Computed values

r2SCAN+SOC run on MgIrZn (I4mm) (remark: doubtful: it includes the strain energy of another functional's geometry) finished: ΔEf = -0.30 eV atom⁻¹
PBEsol run on TaNb3Pt8 (Immm) finished: volume = 15.9 A^3/atom
MACE-MPA-0 (machine-learned potential) run on corundum-type gallium(III) oxide (0001) surface, 6.7 Å thick finished: specific surface energy = 0.90 J/m²
PET-MAD-S 1.6 (machine-learned potential) run on Ge2SnSi2C3 (P1) finished: ΔEf = 0.44 eV atom⁻¹
HSE12s run on Rh7Co (Fm-3m), Ir substituting for Rh (next to 12 Rh), 1 in 28 (remark: not the ground state) finished: mean density of states in a window of roughly ±0.4 eV centred on EF = 0.693 states/eV per atom, spin polarization P close to the Fermi level = -0.75 %, total spin magnetic moment of the cell = 13.61 Bohr magnetons, maximum local spin moment = 2.667 Bohr magnetons
HISS+SOC run on Zr4NiCu (101) surface (P4/mcc), 8.0 Å thick finished: calculated Eg = 0.00 eV
MACE-MPA-0 (machine-learned potential) run on GaAlS2Se (Cm), Si substituting for Al, 1 in 6 finished: ΔE_sub = 1.62 eV
HSE06 run on CsRbAg6Te4 (C2/m) finished: Voigt–Reuss–Hill shear modulus = 5.09 GPa, Hill-averaged Young's modulus = 12.80 GPa, Poisson's ratio (Hill) = 0.258, longitudinal wave velocity of the polycrystalline aggregate = 1.807 km s⁻¹, polycrystalline shear wave velocity = 1.032 km s⁻¹, Debye temperature from elastic wave velocities = 99.95 K